DFT results

AuK<sub>3</sub>S<sub>2</sub> [R-3c]
functional: r2SCAN+rVV10
number of electrons in occupied 3p states per K atom: 6.0
potassium 3p band centre (filled states only, valence band top at zero): -13.25 eV
number of electrons in occupied 5d states per Au atom: 9.7
gold 5d band centre (filled states only, valence band top at zero): -3.11 eV
number of electrons in occupied 3p states per S atom: 5.2
sulfur 3p band centre (filled states only, valence band top at zero): -1.23 eV